When AlAu4Ag4 (space group Cm, #8) is calculated with DFT (r2SCAN), the density of states within about 0.4 eV of the Fermi energy is 0.276 states/eV per atom.